Calculated properties

| Compound | Space group | Theory | Result |
|---|---|---|---|
| Rh₃Si₂ | C2/m | AM05 | electronic density of states near the Fermi level (within about 0.4 eV) 0.253 states/eV per atom |
| TiNb₃Ru | R3m | DFT (PBEsol) | electronic density of states near the Fermi level (within about 0.4 eV) 0.902 states/eV per atom; G_H 54.67 GPa; E_VRH 150.1 GPa; highest Gamma-point phonon wavenumber of the calculated cell 264.4 cm^-1; Ti₄Ru–Nb₄Ru mixing energy (R3̄m endmembers as reference) 23.43 meV atom⁻¹; isotropic Poisson ratio (VRH) 0.373 |